Computed values

- clean (100) surface of TiN, reaction RuO4 → RuO3* + O* at a full inhibitor layer of ethanol (bound by EtOH → C2H5O* + ½ H2; 6.7 per nm²), cell footprint 1.78 nm², gas pressure set to 10 Pa: transition-state theory on r2SCAN+rVV10 (remark: not checked against measurements; a higher saddle may lie on the way; a surface atom is drawn up, over an unknown barrier; from a constrained structure, not a true saddle; with estimated vibrations) log10 of the rate constant of the reverse reaction in s⁻¹ at 250 °C 9.2, decadic logarithm of the reaction probability per incident molecule at 250 °C 0.0
- (101)-oriented α-cristobalite SiO2 capped with 4.9 NH2 per nm² of surface, reaction N-H* + MoCl5 → N-MoCl4* + HCl, cell footprint 1.63 nm², gas pressure set to 10 Pa: transition-state theory on optB88-vdW//r2SCAN+rVV10 (remark: r2SCAN+rVV10 missed its lab check on sticking probabilities; the adsorbed by-product has given its proton to another atom; the slab has a lower form; the surface is metastable, as it has a lower form) log10 of the rate constant of the reverse reaction in s⁻¹ at 250 °C 10.4
- clean (0001) facet of Ru, reaction Ru(tmm)(CO)3 → Ru(tmm)(CO)2* + CO* (Ru(tmm)(CO)3 = tricarbonyl(trimethylenemethane)ruthenium) at a full inhibitor layer of trimethoxy(propyl)silane (bound by Si(nPr)(OMe)3 → SiC6H15O3* + ½ H2; 1.9 per nm²), less one molecule per cell,, cell footprint 1.57 nm², gas pressure set to 10 Pa: transition-state theory on r2SCAN+rVV10 (remark: not checked against measurements; other bonds change too; with estimated vibrations) log10 of the rate constant of the reverse reaction in s⁻¹ at 250 °C 11.5, decadic logarithm of the reaction probability per incident molecule at 250 °C 0.0
- clean (111) facet of Cu, reaction C6H4N3* + H2 → benzotriazole + H* at a full inhibitor layer of benzotriazole (bound by benzotriazole → C6H4N3* + ½ H2; 4.7 per nm²), cell footprint 1.48 nm², gas pressure set to 10 Pa: transition-state theory on rev-vdW-DF2//r2SCAN+rVV10 (remark: r2SCAN+rVV10 missed its lab check on layers' densities and losses) log10 of the rate constant of the reverse reaction in s⁻¹ at 250 °C 5.3, decadic logarithm of the reaction probability per incident molecule at 250 °C -8.2
- bare Ir(111), reaction MoOCl4 → MoOCl3* + Cl*, 1.02 nm² cell, gas at 10 Pa: transition-state theory on rev-vdW-DF2//r2SCAN+rVV10 (remark: this method missed its lab check on sticking probabilities; a lower, reacted state exists; other bonds change too) log10 of the rate constant of the reverse reaction in s⁻¹ at 250 °C 9.4
- amorphous Al2O3 film surface with an areal OH density of 7.2/nm², reaction O-H* + SiH4 → O-SiH3* + H2, cell footprint 1.11 nm², gas pressure set to 10 Pa: transition-state theory on ωB97M-V//r2SCAN+rVV10 (remark: r2SCAN+rVV10 missed its lab check on sticking probabilities; a higher saddle may lie on the way; an unconfirmed saddle; an upper limit; from a constrained structure, not a true saddle; one patch of a glass that a learned potential made; other bonds change too; the slab has a lower form) log10 of the rate constant of the reverse reaction in s⁻¹ at 250 °C -1.4, decadic logarithm of the reaction probability per incident molecule at 250 °C -8.4
- clean (110) facet of Mo, reaction MoOF4 → MoOF3* + F* at a full inhibitor layer of acetylacetone (enol) (bound by Hacac → C5H7O2* + ½ H2; 3.3 per nm²), cell footprint 1.54 nm², gas pressure set to 10 Pa: transition-state theory on r2SCAN+rVV10 (remark: not checked against measurements; each molecule is taken to wait as the bound ion; from a constrained structure, not a true saddle; other bonds change too; the top may be a constrained point on the way into the layer; with estimated vibrations) log10 of the rate constant of the reverse reaction in s⁻¹ at 400 °C 3.1
- bare W(110), reaction MoOCl4 → MoOCl3* + Cl* at a full inhibitor layer of trimethoxy(propyl)silane (bound by Si(nPr)(OMe)3 → SiC5H13O2* + CH2O* + ½ H2; 2.0 per nm²), 1.48 nm² cell, gas at 10 Pa: transition-state theory on r2SCAN+rVV10 (remark: not checked against measurements; a product has no bond to the surface, and might desorb; each molecule is taken to wait as the bound ion; the inhibitors move aside, over an unknown barrier; with estimated vibrations) log10 of the rate constant of the reverse reaction in s⁻¹ at 400 °C 8.8